Calculated properties

Crystal; Space group; System; Theory; Remark; Result
a 2-atom Nb cluster on a free monolayer of MoS2, with one top S in 16 missing; -; lowest form found, unreacted with the surface; rev-vdW-DF2; "the same calculation in r2SCAN+rVV10 missed its lab check; each separated part has a vacancy of its own; rests on an intact structure that is metastable against reacting with the surface; the flat form isn't level"; "cluster binding energy per atom vs. separated adatoms on the surface (positive = bound) -0.30 eV; E_(N−1) + E1 − EN (adsorbed clusters and isolated adatom) -0.60 eV"
the reaction H2* → 2 H* on Rh(111) precovered with 4.0 CHC per nm²; -; 1.01 nm² cell; optB88-vdW//rev-vdW-DF2; "not checked against measurements; the surface itself rearranges; an adsorbed state may be short-lived"; ΔrE for separately adsorbed species -0.76 eV
inward diffusion of F at the Al-terminated θ-CuAl2(001) surface; -; the most weakly bound atom of an adsorbed layer of 5.5 F atoms/nm² (4 per cell), with the others left on the surface, from its most stable site on the surface to that up to 2.15 Å deep; r2SCAN+rVV10 on rescaled rev-vdW-DF2 geometries; "not checked against measurements; the saddle leads to a state with another adatom moved"; overall ΔE‡ (no ZPE correction) 2.03 eV
surface reaction Nb(CH3)3Cl2* + H* ⟶ Nb(CH3)2Cl2* + CH4* over Si-terminated NbSi2(10-12) with 9.8 nm⁻² of preadsorbed H; -; 1.53 nm² cell; harmonic transition-state theory on rev-vdW-DF2; "this method missed its lab check on clean surfaces' barriers; the layer rearranges into a higher form than its reference, and a lower one may exist; may be too fast, as any rise to the separated fragments isn't counted"; "common logarithm of the rate constant of the forward reaction in s⁻¹ per site, at 200 °C and unit coverages 8.2; common logarithm of the rate constant of the forward reaction in s⁻¹ per site, at 300 °C and unit coverages 9.2; common logarithm of the rate constant of the forward reaction in s⁻¹ per site, at 400 °C and unit coverages 9.8"
near-interface Zn_Hf in an a-HfO2/a-InGa3Zn2O8 stack; -; 0.9 Å into the amorphous HfO2 from interface 2, at a site bonded to 6 O; HISS; "one site in one model; a metastable level in HSE06; the glass itself may hold the carrier; includes a wider rearrangement of the stack; involves a charge at which the stack's own anions bond to each other; not converged with the cell's size; the same calculation in HSE06 missed its lab check"; +1/0 trap level above the valence band edge of amorphous InGa3Zn2O8 0.74 eV
Al(CH3)Cl on Al/Rh-terminated RhAl(110) with 5.9 preadsorbed Al(CH3) per nm²; -; 1.01 nm² cell; RPBE//rev-vdW-DF2; the same calculation in rev-vdW-DF2 missed its lab check on clean surfaces; "formation energy (reference phases: Al(s), CH4(g), HCl(g), H2(g)) -0.41 eV; weakening of adsorption relative to the clean surface (positive if weaker) 1.07 eV"
H_i in a melt-quenched a-InGaZnO4 model, dT/dt = -3 K/ps during the quench; -; 168-atom sample no. 1; HSE06 + transition-state theory with r2SCAN prefactors; "a learned potential made the glass; the activation energy is too high, to judge by measurements; corrected for the glass's own relaxation"; lg(D0 / cm² s⁻¹), charge state +1, Arrhenius fit over 100–400 °C -0.5
initially bare Cu(111), then modified (added F: 4.6 per nm²); -; recoil ejection of Cu from the surface, kick along the outward normal to the Cu atom, which has 9 Cu-Cu and 1 Cu-F bonds to the surface and lies 1.45 Å below the highest atom, 0.66 nm² cell at 0 K; r2SCAN molecular dynamics; "this method missed its lab check on differences between elements' cohesive energies; may be off, as the trajectory didn't conserve energy well; it probably has to squeeze past another atom"; "recoil energy threshold 5.50 eV; ratio of threshold recoil energy to frozen-atom removal energy 1.21"
wet-etch reaction in which HF in water breaks the Si-Si bond of silicon modeled as a Si(OH)3-SiH2F cluster; -; 3 further explicit waters, etchant at 1 mol/L, associative path; LC-ωPBE-D3(BJ)/SMD//B3LYP-D4; this method missed its lab check; "ΔGRC relative to isolated reactants (T = 25 °C) 20.4 kJ/mol; G_rel of the 1st TS (Si–F formation with 2-fold H transfer, 25 °C, separated reactants as reference) 42.7 kJ/mol; G_rel of the 1st intermediate (adduct, T = 25 °C, referenced to separated reactants) 32.6 kJ/mol; Gibbs free energy ΔG at 25 °C of the second transition state, in which the Si–Si bond breaks, referenced to infinitely separated reactants 96.1 kJ/mol; Gibbs free energy change at 25 °C from the separated reactants to the second intermediate, with the bond broken and a new group bonded to the central atom 69.6 kJ/mol; Gibbs free energy of TS3 (3 H transfers) relative to the separated reactants at 25 °C 67.3 kJ/mol"
hexagonal La2O3; P-3m1; Co on La's site, charge +1, spin 5/2, about C3v symmetry, nucleus: La with 7 O at 2.36 to 2.67 Å, 3.99 Å from the atom with the most spin, mean of 6 alike; HSE06; -; "site spin magnetisation (Voronoi-cell integration) 0.004 electrons; integrated p spin density inside the atomic PAW sphere 0.001 electrons; d-projected spin magnetization within the atom's PAW sphere 0.001 electrons; f-orbital spin population in the atom's PAW sphere 0.001 electrons"
H_i in the interfacial region of Si3N4 on Si(111); -; 3.1 Å into the amorphous Si3N4 from interface 2, bonded to 2 Si at charge +1, bonded to 1 Si at charge -1; HSE06; "one site in one model; a metastable level; the H stays a proton, with its electrons on the stack's own atoms; not converged with the cell's size; its depth differs with its charge; this method missed its lab check; includes rebonding"; configuration coordinate displacement ΔQ for the 0/-1 transition 14.2 amu^½ Å
AlHCl2 adsorbed on the Al/Cu-terminated (001) surface of η2-CuAl, indexed with b < c < a; -; -; optB88-vdW//rev-vdW-DF2; the same calculation in rev-vdW-DF2 missed its lab check; "adsorption energy E_ads (negative = bound) -2.16 eV; formation energy relative to Al(s), HCl(g) and H2(g) -4.07 eV"